DFT results

| crystal | space group | functional | modulus of rigidity (G) [GPa] | E-modulus [GPa] |
|---|---|---|---|---|
| BaZrIr4Al3 | P4/mmm | r²SCAN | 70 | 172 |
| Rb3Sr2NbO6 | C2/m | r²SCAN+rVV10 | 43 | 108 |
| Y2SiBr2 | P-3m1 | r²SCAN+D4 | 15 | 38 |
| Zn2As2O7 | P-3 | r²SCAN+rVV10 | 50 | 131 |
| CsLuO2 | P6_3/mmc | r²SCAN | 49 | 125 |
| Rb5LaBi4Te10 | C2/m | r²SCAN+rVV10 | 16 | 41 |
| CaPb(BO3)2 | R-3 | r²SCAN | 54 | 139 |
| Ni2Pt2Zn3Ge | P4/mmm | r²SCAN | 55 | 149 |